First-principles data

Compound  Symmetry  Case  Functional  Remark  Result
amorphous GeSe  -  one Ar atom, at one cell's lowest site, centred 3.42 Å from the nearest atom of the undisturbed glass, closest contact Ar to Se 3.55 Å, at rest  r2SCAN+rVV10  a learned potential made the glass  q_Bader(Ar) -0.04 e; Δr_max of the host atoms 0.14 Å; strain energy of the glass network 0.01 eV
m-HfO2  -  Rh replacing Hf, charge -2, spin 1/2, about C1 symmetry, nucleus: O with 3 Hf at 2.10 to 2.21 Å and 1 Rh at 2.18 Å, 2.18 Å from the atom with the most spin  r2SCAN on HSE06 geometries  in a test radical the isotropic part was over 25% off the all-electron value  ¹⁷O hyperfine coupling (Axx + Ayy + Azz)/3 -18.6 MHz; uniaxial hyperfine constant b of the oxygen-17 nucleus (A∥ = a + 2b) -1.90 MHz
alpha-Al2O3  -  interstitial Pt atom, charge state +4  r²SCAN  metastable, as the same atoms form a lower defect  O Bader charge (mean of 6 atoms, 2.0 Å from defect centre) -1.37 e; Al Bader charge (mean of 2 atoms, 2.4 Å from defect centre) 2.49 e; Al Bader charge (mean of 6 atoms, 2.9 Å from defect centre) 2.51 e; Bader charge of one O atom 3.3 Å from the defect center -1.67 e
polar orthorhombic (Pca21) ZrO2 with Sc on 12.5% of the cation sites and compensating vacancies on 3.12% of the O sites  -  (001) film at +2% biaxial strain, one quasi-random Zr28Sc4O62 cell, single domain, axis 1 the long one and 3 along the polarization as counted from fluorite  PBEsol  not checked against measurements  elastic stiffness C11 235 GPa; elastic stiffness C22 325 GPa; elastic stiffness C33 340 GPa; elastic stiffness C23 103 GPa; elastic stiffness C13 75 GPa; elastic stiffness C12 66 GPa
SnSSe (Se-Sn-S from the bottom) on ZrSe2 bilayer midway between AbC AcB and AbC BaC stacking  -  stacking order: bottom → top, anions: uppercase, in-plane lattices: strained to match  LDA  not checked against measurements; rough, as the gap is nearly or fully closed  E − E(AbC AcB) 30.80 meV per unit cell; interlayer gap Δz between the interfacial atomic planes 2.991 Å; out-of-plane potential difference (top minus bottom, in vacuum) -233.9 mV
bare C54-TiSi2(001)  -  O atom (bonded to Si and Ti of the surface) of reacted Co(CO)3(NO) (split into C3CoO3 (on Si and Ti), N (on Si and Ti) and O (on Si and Ti)), coverage 0.64 per nm²  RPBE ΔSCF on r2SCAN+rVV10 geometries  its lab check passed, but had no case like this; the thin slab distorts; the surface is metastable, as it has a lower form; other products may be lower  O 1s binding energy (referenced to the Fermi level, calibrated to one measured line) 530.05 eV
GaAlSb2  P-4m2, no. 115  Sc replacing Al, atomically ordered alloy, each species in equilibrium with its pure elemental phase  rev-vdW-DF2 with HSE06 band edges  not checked against measurements  formation energy with the Fermi level at midgap 0.07 eV; favoured charge state with the Fermi energy at the middle of the band gap 0.00 e
a-Ga-Zn-O (Ga:Zn = 1:5) containing an O_i defect  -  at a site where it rests at charge 0 as a peroxide ion, with O bonded to Ga at 1.93 Å, Zn at 2.03 Å, Zn at 2.18 Å, and O bonded to Zn at 2.07 Å, Ga at 2.25 Å  DD-PBE0  a learned potential made the glass; not checked against measurements, and a related check on crystals missed; a single hole may be bound too weakly; one site in one model; includes a lasting rearrangement of the glass  defect correlation energy U_eff -0.48 eV
Mg-doped m-Hf0.75Zr0.25O2 (P21/c), 3.12 cat% Mg, with 1.56% compensating O vacancies  -  unstressed, disorder represented by a single Hf23Zr8MgO63 quasirandom cell  LDA  -  mean strain-clamped static permittivity, electronic plus ionic 17.5; lowest principal clamped static permittivity ε^S 14.7; intermediate principal clamped static permittivity ε^S 18.2; highest principal static relative permittivity at constant strain 19.7
the reaction HCOOH* → CHOH* + O* on Ru(0001) precovered with 5.9 Cl per nm²  -  1.02 nm² cell  optB88-vdW//rev-vdW-DF2  the same calculation in rev-vdW-DF2 missed its lab check on clean surfaces' barriers; any barrier to entering the layer is left out  apparent activation energy relative to the gas-phase reactant 0.18 eV
diffusion of the interstitial B along the coincidence interface of tetragonal MoSi2(110) with Ti-terminated TiN(111)  -  4:9 coincidence cell, rotation angle 0.1°, TiN strained by 0.9% and 0.6%  r²SCAN  this method missed its lab check; an idealized interface  ΔE_seg (reference: same defect in bulk MoSi2, negative = segregation favored) -1.53 eV
bare (0001) face of beta-Si3N4  -  Al atom (in C4H10AlO; bonded to O and C, and to 3 N of the surface) of the adsorbed product of the step AlMe2(OiPr) → AlMe(OiPr)* + Me*, adsorbate coverage of 0.67 per nm²  r2SCAN on r2SCAN+rVV10 geometries  the surface is metastable, as it has a lower form; the product may have lower forms  net Bader charge of the aluminum atom in the ground state 2.39 e; Bader charge on Al in the core-hole state, including the charge of the hole 2.50 e; ΔN_Bader of the adsorbate (core-hole state minus ground state, overestimates charge transfer) 0.50